First-principles data

MoN (Pnma), F trapped at a vacancy of N, F next to 6 Mo and 2 N, including the vacancy's formation, F taken from F2 gas, removed N referred to the pure element
functional: r²SCAN
remark: not checked against measurements; the defect's cell may have distorted, which slightly raises its energy
solution energy without ZPE correction: -0.10 eV
ZPE-corrected solution energy: -0.07 eV

amorphous LaAlO3 with one added Ni atom, in charge state +3, EF = (E_VBM + E_CBM)/2, averaged over the most favourable site per cell
functional: r²SCAN
remark: not checked against measurements; a learned potential made the glass
solution energy with respect to elemental bulk Ni: 2.77 eV
E_sol vs. isolated Ni atom: -1.82 eV

IrO2 (P42/mnm), interstitial B, most stable site, B next to 4 O, B taken from α-rhombohedral B
functional: RPBE on rescaled r2SCAN geometries
remark: not checked against measurements
solution energy without ZPE correction: -0.14 eV

Ti2CN (I41/amd, no. 141), O trapped at a vacancy of N, O neighboring 6 Ti, incl. N vacancy formation, μ_O from H2O with H2 as product, μ_N from pure N
functional: r²SCAN
remark: not checked against measurements
solution energy without ZPE correction: 0.52 eV
ZPE-corrected solution energy: 0.28 eV

amorphous As2Se3 with one added Mo atom, charge state 0, averaged over the lowest-energy site in each cell
functional: DD-PBE0 on r2SCAN geometries
remark: not checked against measurements; a learned potential made the glass; the guest binds to a flaw of the glass in some cells; the glass settled further in some cells
E_sol vs. isolated Mo atom: -5.81 eV

TiSi2 (Fddd), Be on Ti's site
functional: optB86b-vdW on r2SCAN geometries
remark: not checked against measurements
heat of solution of beryllium (references: bulk Be and bulk Ti): 3.77 eV

IrAl (Pm-3m, no. 221), Ni on the Ir site
functional: RPBE on r2SCAN geometries
remark: not checked against measurements; may not be converged with the cell's size
heat of solution of nickel (references: bulk Ni and bulk Ir): 0.54 eV

Ni2Si (Pnma), Ga on Si's site, rich limits set by the pure elements or spontaneous vacancies, ignoring other compounds
functional: RPBE on r2SCAN geometries
remark: not checked against measurements
defect formation energy of dissolved Ga, Ni-rich chemical potentials, bulk Ga reference: -1.08 eV
defect formation energy of dissolved Ga, Si-rich chemical potentials, bulk Ga reference: 0.46 eV

Mo3Al (Pm-3n, no. 223), He trapped at a vacancy of Al, He coordinated by 12 Mo, vacancy formation energy included, He referenced to He gas and removed Al to elemental Al
functional: PBEsol on rescaled r2SCAN geometries
remark: not checked against measurements
solution energy without ZPE correction: 6.03 eV
ZPE-corrected solution energy (ZPE from r2SCAN): 6.09 eV

Nb4N3 (I4/mmm), interstitial Mo
functional: optB86b-vdW on r2SCAN geometries
remark: not checked against measurements
Mo defect formation energy (reference: elemental bulk Mo): 6.94 eV

Ti3SiC2 (P63/mmc, no. 194), Ta on the Si site
functional: RPBE on r2SCAN geometries
remark: not checked against measurements
heat of solution of tantalum (references: bulk Ta and bulk Si): 1.80 eV

TiTaN2 (I41/amd, no. 141), vanadium in an interstitial position, alloy with an ordered atomic arrangement
functional: optB86b-vdW on r2SCAN geometries
remark: not checked against measurements
V defect formation energy (reference: elemental bulk V): 6.38 eV

RhSi (Pnma), interstitial Co
functional: RPBE on r2SCAN geometries
remark: not checked against measurements
Co defect formation energy (reference: elemental bulk Co): 1.57 eV

InGaZnO4 (amorphous), one Kr atom, guest in the most stable position of one cell, its centre 2.12 Å from the nearest atom of the empty glass, nearest guest–host pair Kr–Zn at 2.74 Å
functional: rev-vdW-DF2 on r2SCAN+rVV10 geometries
remark: not checked against measurements; a learned potential made the glass; bonds of the glass change
incorporation energy relative to the isolated gas species (negative if bound): 1.30 eV

MoSi2 (I4/mmm), Pd on Mo's site, rich limits set by the pure elements or spontaneous vacancies, ignoring other compounds
functional: RPBE on r2SCAN geometries
remark: not checked against measurements; may not be converged with the cell's size
defect formation energy of dissolved Pd, Mo-rich chemical potentials, bulk Pd reference: 2.05 eV
defect formation energy of dissolved Pd, Si-rich chemical potentials, bulk Pd reference: 0.67 eV

ZrSi2 (Cmcm, no. 63), Cr in an interstitial position
functional: PBEsol on r2SCAN geometries
remark: not checked against measurements
Cr defect formation energy (reference: elemental bulk Cr): 0.44 eV

amorphous HfO2 with one added In atom, in charge state +1, EF = (E_VBM + E_CBM)/2, averaged over the most favourable site per cell
functional: r²SCAN
remark: not checked against measurements; a learned potential made the glass
solution energy with respect to elemental bulk In: 1.06 eV
E_sol vs. isolated In atom: -1.34 eV

Ni2Al3 (P-3m1, no. 164), Rh on the Ni site, chemical potentials bounded by the elemental phases or spontaneous vacancy formation, competing compounds not considered
functional: RPBE on r2SCAN geometries
remark: not checked against measurements
defect formation energy of dissolved Rh, Ni-rich chemical potentials, bulk Rh reference: -0.51 eV
defect formation energy of dissolved Rh, Al-rich chemical potentials, bulk Rh reference: -1.99 eV

one excess La atom in hydrogenated a-SiCN at 21 at.% H, in charge state +3, EF = (E_VBM + E_CBM)/2, averaged over the most favourable site per cell
functional: HSE06 on r2SCAN geometries
remark: not checked against measurements; the glass is a bond-switching model; the guest binds to a flaw of the glass in some cells; the glass settled further in some cells
E_sol vs. isolated La atom: -4.71 eV

additional Co atom in BPSG containing three B and two P atoms for every 14 Si atoms, in charge state +2, EF = (E_VBM + E_CBM)/2, averaged over the most favourable site per cell
functional: HSE06 on r2SCAN geometries
remark: not checked against measurements; the glass is a bond-switching model
E_sol vs. isolated Co atom: -2.04 eV

Ru2Al3 (I4/mmm, no. 139), C in an interstitial position, lowest-energy site, C coordinated by 2 Al and 4 Ru, C from CH4 with H2 as by-product
functional: PBEsol on rescaled r2SCAN geometries
remark: not checked against measurements
solution energy without ZPE correction: 2.90 eV
ZPE-corrected solution energy (ZPE from r2SCAN): 2.36 eV

NiSi (Pnma), Be on Ni's site
functional: RPBE on r2SCAN geometries
remark: not checked against measurements
heat of solution of beryllium (references: bulk Be and bulk Ni): 1.84 eV

Nb (Im-3m, no. 229), substitutional Pd dopant
functional: RPBE on r2SCAN geometries
remark: not checked against measurements
Pd defect formation energy (reference: elemental bulk Pd): -0.81 eV

TiB2 (P6/mmm, no. 191), Mn in an interstitial position
functional: optB86b-vdW on r2SCAN geometries
remark: not checked against measurements; may not be converged with the cell's size
Mn defect formation energy (reference: elemental bulk Mn): 8.08 eV